Computed values

With LAK on r2SCAN geometries, we obtain for an In atom (bonded to 5 O; to 6 O without the defect; 2.41 Å from the defect) at an O vacancy (charge +2; the missing O was bonded to 2 In and 1 Ga; nearest metals Ga at 2.4 Å, In at 2.4 Å, In at 2.4 Å, Zn at 3.0 Å and In at 3.6 Å) in amorphous mixed oxide of indium, gallium and zinc in the atomic proportions 1:2:1 (remark: such values missed their lab check, which had only other elements; a learned potential made the glass) a ¹¹⁵In quadrupolar coupling constant C_Q of 94 MHz. Calculations on an In atom (bonded to 5 O; 3.56 Å from the defect) at interstitial H (charge +1; as a hydroxyl; nearest metals Zn at 2.5 Å, Zn at 2.5 Å, Zn at 2.6 Å, Ga at 3.1 Å and In at 3.6 Å) in amorphous mixed oxide of indium, gallium and zinc in the atomic proportions 1:3:6 with r2SCAN (remark: such values missed their lab check, which had only other elements; a learned potential made the glass; includes a lasting rearrangement of the glass) yield a ¹¹⁵In quadrupolar coupling constant C_Q of 143 MHz and an EFG asymmetry parameter η of 0.59. Calculations on an In atom (neighbours O at 2.10, 2.11, 2.12 and 2.16 Å; H at 1.99 Å; nearest metal In at 3.09 Å; 1.99 Å from the defect) at an O vacancy holding two H (charge 0; as two H on metals; the missing O was bonded to 4 In; nearest metals In at 2.0 Å, In at 2.2 Å, In at 2.3 Å, In at 2.4 Å and In at 3.3 Å) in In₂O₃ in the amorphous phase with HSE06 on r2SCAN geometries (remark: such values missed their lab check, which had only other elements; a learned potential made the glass) yield a ¹¹⁵In quadrupolar coupling constant C_Q of -158 MHz and an EFG asymmetry parameter η of 0.12. Calculations on an In atom (bonded to 5 O; 3.93 Å from the defect) at an O vacancy (charge 0; the missing O was bonded to 3 In and 1 Zn; nearest metals Zn at 1.9 Å, In at 1.9 Å, In at 2.1 Å, In at 2.3 Å and Ga at 3.3 Å) in amorphous In-Ga-Zn oxide (In:Ga:Zn = 2:1:3) with LAK on r2SCAN geometries (remark: such values missed their lab check, which had only other elements; a learned potential made the glass) yield a ¹¹⁵In quadrupolar coupling constant C_Q of 243 MHz.